Task: estimate the DFT-r2SCAN result for InCr4NiSe8 [F-43m] ([001] axis strained by +2.25%, remaining dimensions unchanged).
Answer: average nearest-neighbor distance ⟨dNN⟩ 2.521 Å, minimum first-shell distance around In 2.579 Å and longest In bond length in the first coordination shell 2.579 Å

Task: estimate the DFT-HSE06 result for MgCd3Hf4N8 [C2] (at the lattice parameters of MgZn3Hf4N8).
Answer: average nearest-neighbor distance ⟨dNN⟩ 2.032 Å and average nearest-neighbor distance at the 4-coordinate Cd site 2.179 Å

Q: What does DFT-r2SCAN give for Y4PdAu2Zn [R-3m] (+2% uniaxial strain along [11-20], other dimensions held)?
A: The average nearest-neighbor distance ⟨dNN⟩ is 3.038 Å, the minimum first-shell distance around Pd is 3.008 Å and the longest Pd bond length in the first coordination shell is 3.109 Å.

Task: estimate the DFT-r2SCAN result for Pb4SnS5 [R-3m] (under +4.5% shear between [11-20] and [1-100]).
Answer: average nearest-neighbor distance ⟨dNN⟩ 2.925 Å, minimum first-shell distance around Pb 2.943 Å and longest Pb bond length in the first coordination shell 3.025 Å

Q: What does DFT-r2SCAN give for LaNiO3 [Imma] (-4.5% (001) biaxial strain, out-of-plane dimension fixed)?
A: The average nearest-neighbor distance ⟨dNN⟩ is 1.968 Å, the minimum first-shell distance around Ni is 1.834 Å and the longest Ni bond length in the first coordination shell is 1.882 Å.

Task: estimate the DFT-PBEsol result for K2AuCuSe2 [C2/m] (at the lattice parameters of Rb2AuCuSe2).
Answer: average nearest-neighbor distance ⟨dNN⟩ 2.689 Å and average nearest-neighbor distance at the 9-coordinate K site 3.590 Å

Q: What does DFT-r2SCAN give for Ba3Mn2O3S4 [P63] (on the lattice of Ba3V2O3S4)?
A: The average nearest-neighbor distance ⟨dNN⟩ is 2.248 Å and the avg. 1NN shell distance (Mn site) is 2.221 Å.

Q: What does DFT-HSE06 give for K2ScInO4 [P-6m2] (+2% (0001) biaxial strain, out-of-plane dimension fixed)?
A: The average nearest-neighbor distance ⟨dNN⟩ is 2.346 Å, the minimum first-shell distance around K is 2.740 Å and the longest K bond length in the first coordination shell is 2.770 Å.